{"formula": "TiV2ReHg2", "sg": "P4/nmm, tetragonal", "xc": "r2SCAN", "magnetization M [μB/atom]": 0.00}
{"formula": "RuRh2", "sg": "P-3m1, trigonal", "xc": "PBEsol", "magnetization M [μB/atom]": 0.00}
{"formula": "Na3InN2", "sg": "Ia-3", "xc": "SCAN", "magnetization M [μB/atom]": 0.00}
{"formula": "Ca3TeSe2", "sg": "Pmmn", "xc": "r²SCAN+rVV10", "magnetization M [μB/atom]": 0.00}
{"formula": "Zr7Sb2N6", "sg": "P-3m1, trigonal", "xc": "r2SCAN", "magnetization M [μB/atom]": 0.00}
{"formula": "Be4W2H12C3O8F4", "sg": "Cmc21", "xc": "r²SCAN+rVV10", "magnetization M [μB/atom]": 0.00}
{"formula": "La6Cu16Al7", "sg": "Fm-3m, cubic", "xc": "r2SCAN", "magnetization M [μB/atom]": 0.00}
{"formula": "Ni2BiTe", "sg": "P4mm, tetragonal", "xc": "r2SCAN", "magnetization M [μB/atom]": 0.00}